{"compound": "4H-SiC", "system": "H in an interstitial position next to a Cl substitutional on C (H(i)–Cl(C))", "method": "DFT-HSE06", "remark": "Cl_C–H_i(+4) may not be converged; shallow levels aren't counted", "maximum stable defect charge q [e]": 4}
{"compound": "monoclinic HfO2", "system": "Lu substitutional on Hf (LuHf)", "method": "DFT-HSE06", "remark": "shallow levels aren't counted", "maximum stable defect charge q [e]": 1, "most negative thermodynamically stable charge state [e]": -1}